{"compound": "NbW₃Se₇Te", "space_group": "P3m1", "method": "rev-vdW-DF2", "formation energy [eV per atom]": -0.6}
{"compound": "CaLaNi₄As₄", "space_group": "P4/mmm", "method": "vdW-DF-cx", "formation energy [eV per atom]": -0.7}
{"compound": "BaSrLi₂P₂", "space_group": "P3̄m1", "method": "MS-PBEl", "formation energy [eV per atom]": -1.0}
{"compound": "LiVO₃", "space_group": "R3̄", "method": "PET-MAD-S 1.6 (machine-learned potential)", "volume [Å³ per atom]": 10}